## Ca2Ag4Ga5 (No. 71)
DFT (r2SCAN) results
computed band gap: 0.00 eV

## La4PtTeSe2 (No. 10)
r2SCAN+rVV10 results
formation energy from the elements: -1.85 eV atom⁻¹

## YAu2GaAl (No. 129)
DFT (r2SCAN) results
plasma energy ħω_p: 5.48 eV
√⟨v_F²⟩: 7.46 ×10⁵ m/s
ρ_0 × λ: 12.8 ×10⁻¹⁶ Ω m²
lowest plasma frequency ω_p: 4.20 eV
maximum plasma energy ħω_p: 6.02 eV
figure of merit ρλ along the optimal transport axis: 10.7 ×10⁻¹⁶ Ω m²

## ordered RhGa0.5Al0.5 (No. 225)
DFT (r2SCAN) results
remark: metallic, and in good metals electrons carry most of the heat
K/μ: 2.20
longitudinal sound velocity: 6.07 km/s
shear wave velocity: 3.23 km/s
mean sound velocity v_m: 3.61 km/s
θ_Debye: 453 K
minimum lattice contribution to the thermal conductivity: 1.2 W/m-K

## LaMg9Al3 (No. 12)
DFT (r2SCAN) results
real part of the relative permittivity at 633 nm: -24
imaginary part of the dielectric function at 633 nm: 25

## K3Ag2PbCl9 (No. 164)
r2SCAN+rVV10 results
unscreened free-electron (Drude) plasma energy: 1.81 eV
lowest unscreened intraband plasma energy over electric-field directions: 1.56 eV
energy of the lowest-lying plasmon: 2.05 eV
above-plasmon transparency window width: 2.84 eV
−ε′/ε″ (633 nm): 0.25
absorptance averaged over the solar spectrum in the opaque limit: 73 %

## LaMgRhSn2 (No. 129)
DFT (r2SCAN) results
average Bader volume of La: 24.3 Å^3
average Bader volume of Mg: 8.3 Å^3
average Bader volume of Rh: 22.9 Å^3
average Bader volume of Sn: 32.8 Å^3

## C14H10O2N4 (No. 2)
r2SCAN+rVV10 results
electron effective mass m_n* (density of states): 3.8 m_0
effective conduction band density of states (300 K): 1.8e+20 per cm³
E_CB2 − E_CB1: 0.45 eV
hole effective mass m_h*: 5.1 m_0
hole DOS effective mass: 7.2 m_0
effective density of states for holes at T = 300 K: 4.9e+20 per cm³

## AuGaBr5 (No. 15)
r2SCAN+rVV10 results
first-neighbor distance r(Ga–Br): 2.28 angstrom
first-neighbor distance r(Au–Br): 2.48 angstrom

## Ca7IrN6 (No. 72)
DFT (r2SCAN) results
n(Ir 5d) per atom summed over filled states: 6.9
occupied Ir 5d band centre relative to the VBM: -4.13 eV
n(N 2p) per atom summed over filled states: 4.6
occupied N 2p band centre relative to the VBM: -2.41 eV

## barium tungstate (BaWO4) (No. 63)
r2SCAN shifted to the HSE06 gap results
direct absorption onset at α = 1 μm⁻¹: 4.14 eV
computed absorption onset relative to the band gap: 0.66 eV
direct absorption onset at α = 10 μm⁻¹: 4.44 eV
α_direct at λ = 589 nm: 0.00 per μm
ideal PCE at 0.5 μm absorber thickness (direct transitions only): 0.0 %

## NaAgRuBr6 (No. 163)
r2SCAN+rVV10 results
energy above hull (E_hull): 31 meV atom⁻¹
cohesion energy: 2.87 eV atom⁻¹
theoretical density: 4.93 g/cm³

## Ca5Zn (No. 123)
DFT (r2SCAN) results
plasma energy ħω_p: 3.95 eV
√⟨v_F²⟩: 4.37 ×10⁵ m/s
ρ_0 × λ: 16.1 ×10⁻¹⁶ Ω m²
lowest plasma frequency ω_p: 3.71 eV
maximum plasma energy ħω_p: 4.38 eV
figure of merit ρλ along the optimal transport axis: 13.7 ×10⁻¹⁶ Ω m²

## AgBi2PtO6 (R3)
DFT (r2SCAN) results
ε_2 at 0.5 eV excluding the intraband (Drude) term: 3.1
ε_2 at 0.75 eV excluding the intraband (Drude) term: 6.3
ε_2 at 1 eV excluding the intraband (Drude) term: 5.8
ε_2 at 1.25 eV excluding the intraband (Drude) term: 3.2
ε_2 at 1.5 eV excluding the intraband (Drude) term: 1.6
ε_2 at 2 eV excluding the intraband (Drude) term: 3.9

## HoFeSi (No. 129)
DFT (r2SCAN) results
n(Ho 5d) per atom summed over filled states: 2.2
occupied Ho 5d band center relative to the Fermi level: -2.24 eV
n(Fe 3d) per atom summed over filled states: 6.7
occupied Fe 3d band center relative to the Fermi level: -2.75 eV
n(Si 3p) per atom summed over filled states: 3.3
occupied Si 3p band center relative to the Fermi level: -2.79 eV

## yavapaiite (potassium iron(III) sulfate)
r2SCAN+U results
average Bader volume of K: 20.1 Å^3
average Bader volume of Fe: 7.5 Å^3
average Bader volume of S: 3.5 Å^3
average Bader volume of O: 15.7 Å^3